DFT results

At the AM05 level, CaY<sub>2</sub>O<sub>4</sub> (space group #227) shows a ν<sub>VRH</sub> of 0.318, a speed of sound (longitudinal, polycrystalline) of 6.414 km s⁻¹, a v<sub>t</sub> (polycrystal) of 3.313 km s⁻¹ and a Debye temperature (elastic) of 440.9 K.